Computed values

## C11H8Br3O7Re (P-1)
r²SCAN+rVV10 shifted to the HSE06 gap results
refractive index extrapolated to infinite wavelength: 2.01
electronic dielectric constant: 4.03
index of refraction at 589 nm: 2.18
birefringence in the long-wavelength limit: 0.450
birefringence (λ = 589 nm): 0.683
photon energy hν at the 1 per micron onset of direct absorption: 2.68 eV

## Sc(HPO4)(H2PO4)·H2O (P21/c)
r²SCAN shifted to the HSE06 gap results
refractive index extrapolated to infinite wavelength: 1.57
electronic dielectric constant: 2.47
index of refraction at 589 nm: 1.58
birefringence in the long-wavelength limit: 0.025
birefringence (λ = 589 nm): 0.026
Abbe number Vd: 68

## O24 P6 Sb2 Ti1 V3 (P1, #1)
r²SCAN+U shifted to the HSE06 gap results
refractive index extrapolated to infinite wavelength: 1.84
electronic dielectric constant: 3.37
index of refraction at 589 nm: 1.70
birefringence in the long-wavelength limit: 0.125
birefringence (λ = 589 nm): 0.234
photon energy hν at the 1 per micron onset of direct absorption: 1.73 eV

## Li3Y2PuSe6 (C2/m)
r²SCAN shifted to the HSE06 gap results
refractive index extrapolated to infinite wavelength: 2.36
electronic dielectric constant: 5.57
index of refraction at 589 nm: 2.48
birefringence in the long-wavelength limit: 0.126
birefringence (λ = 589 nm): 0.165
photon energy hν at the 1 per micron onset of direct absorption: 2.68 eV

## B2 Ba1 Se6 (Cmce, #64)
r²SCAN shifted to the HSE06 gap results
refractive index extrapolated to infinite wavelength: 2.40
electronic dielectric constant: 5.76
index of refraction at 589 nm: 2.55
birefringence in the long-wavelength limit: 0.071
birefringence (λ = 589 nm): 0.096
photon energy hν at the 1 per micron onset of direct absorption: 2.94 eV

## SrSc2F8 (C2/m)
r²SCAN shifted to the HSE06 gap results
refractive index extrapolated to infinite wavelength: 1.58
electronic dielectric constant: 2.48
index of refraction at 589 nm: 1.59
birefringence in the long-wavelength limit: 0.031
birefringence (λ = 589 nm): 0.032
Abbe number Vd: 84

## Li2MnH5 (lithium manganese hydride) (Pmn2_1, #31)
r²SCAN shifted to the HSE06 gap results
refractive index extrapolated to infinite wavelength: 2.95
electronic dielectric constant: 8.69
index of refraction at 589 nm: 2.64
birefringence in the long-wavelength limit: 0.726
birefringence (λ = 589 nm): 0.908
photon energy hν at the 1 per micron onset of direct absorption: 1.51 eV

## C15H13ClO5 (P-1, #2)
r²SCAN+rVV10 shifted to the HSE06 gap results
refractive index extrapolated to infinite wavelength: 1.81
electronic dielectric constant: 3.27
index of refraction at 589 nm: 1.90
birefringence in the long-wavelength limit: 0.463
birefringence (λ = 589 nm): 0.610
Abbe number Vd: 9.9

## C15H17NO5S2 (P2_1, #4)
r²SCAN+rVV10 shifted to the HSE06 gap results
refractive index extrapolated to infinite wavelength: 1.79
electronic dielectric constant: 3.20
index of refraction at 589 nm: 1.85
birefringence in the long-wavelength limit: 0.284
birefringence (λ = 589 nm): 0.366
Abbe number Vd: 14

## phosphorus nitride imide (P2_12_12_1, #19)
r²SCAN shifted to the HSE06 gap results
refractive index extrapolated to infinite wavelength: 1.86
electronic dielectric constant: 3.44
index of refraction at 589 nm: 1.88
birefringence in the long-wavelength limit: 0.074
birefringence (λ = 589 nm): 0.078
Abbe number Vd: 52

## LiPb2US5 (Cmc21)
r²SCAN+rVV10 shifted to the HSE06 gap results
refractive index extrapolated to infinite wavelength: 2.84
electronic dielectric constant: 8.06
index of refraction at 589 nm: 3.22
birefringence in the long-wavelength limit: 0.277
birefringence (λ = 589 nm): 0.400
photon energy hν at the 1 per micron onset of direct absorption: 2.08 eV

## YInBr4 (C2/m)
r²SCAN+rVV10 shifted to the HSE06 gap results
refractive index extrapolated to infinite wavelength: 2.02
electronic dielectric constant: 4.09
index of refraction at 589 nm: 2.11
birefringence in the long-wavelength limit: 0.157
birefringence (λ = 589 nm): 0.199
Abbe number Vd: 15